DFT results

According to HSE06 ΔSCF on r2SCAN+rVV10 geometries, a C atom (in C4H10OSi; bonded to 3 H and C) of the adsorbed product of the step O-H* + O-Si(nPr)(OMe)2* → (O)2Si(nPr)(OMe)* + MeOH (earlier: Si(nPr)(OMe)3 binds at O-H and loses OMe as MeOH) on non-crystalline SiO$_{2}$ carrying 4.1 OH per nm² of surface (adsorption density 0.69 nm⁻²) (remark: not checked against measurements; one small patch, and a learned potential made the glass; the surface is metastable, as it has a lower form; the product may have lower forms) has a core-level C 1s binding-energy shift (relative to C bonded to 3 H and C in gaseous Si(nPr)(OMe)3) of 0.24 eV.
At the PBEsol ΔSCF on r2SCAN+rVV10 geometries level, a C atom (bonded to 3 H and C; one of 2 alike) of intact adsorbed AlMe2(OiPr) on monoclinic HfO$_{2}$($\bar{1}$11) hydroxylated to 2.3 bridged and 2.3 terminal OH groups/nm² (adsorption density 0.76 nm⁻²) (remark: not checked against measurements) shows a core-level C 1s binding-energy shift (relative to C bonded to 3 H and C in gaseous AlMe2(OiPr)) of -0.97 eV.